hexagonal ordered CaCuAs0.5Sb0.5 (P-6m2), neutral vacant As site, 24-atom cell, from the pure elements
functional: DFT (r2SCAN)
defect formation energy: 4.01 eV

tetragonal NiRhSi2 (P4mm)
functional: DFT (r2SCAN)
density of states within about 0.4 eV of the Fermi level: 0.360 states/eV per atom